DFT results

Crystal & Symmetry & Theory & Remark & Result \\
\hline
Sc$_{4}$GaS$_{3}$ & I4/mmm & DFT (r2SCAN) & metallic, and in good metals electrons carry most of the heat & electronic thermal conductivity by Wiedemann Franz at 300 K 31 W/(m K); bulk over shear modulus 1.49; longitudinal sound speed 6.77 km/s; transverse sound speed 4.03 km/s; mean sound speed 4.46 km/s; Debye temperature 502 K; minimum lattice thermal conductivity 1.2 W/(m K) \\
Hf$_{4}$C$_{2}$AsSe & P$\bar{6}$m2 & DFT (r2SCAN) & metallic, and in good metals electrons carry most of the heat & electronic thermal conductivity by Wiedemann Franz at 300 K 27 W/(m K); bulk over shear modulus 1.45; longitudinal sound speed 5.36 km/s; transverse sound speed 3.21 km/s; mean sound speed 3.55 km/s; Debye temperature 421 K; minimum lattice thermal conductivity 1.0 W/(m K) \\
Sc$_{2}$SnC & R$\bar{3}$m & DFT (r2SCAN) & metallic, and in good metals electrons carry most of the heat & electronic thermal conductivity by Wiedemann Franz at 300 K 24 W/(m K); bulk over shear modulus 1.52; longitudinal sound speed 6.10 km/s; transverse sound speed 3.61 km/s; mean sound speed 4.00 km/s; Debye temperature 452 K; minimum lattice thermal conductivity 1.1 W/(m K) \\
RuPtAl$_{2}$ & Fm$\bar{3}$m & DFT (r2SCAN) & metallic, and in good metals electrons carry most of the heat & electronic thermal conductivity by Wiedemann Franz at 300 K (PBEsol) 140 W/(m K); bulk over shear modulus 1.93; longitudinal sound speed 5.91 km/s; transverse sound speed 3.27 km/s; mean sound speed 3.65 km/s; Debye temperature 455 K; minimum lattice thermal conductivity 1.2 W/(m K) \\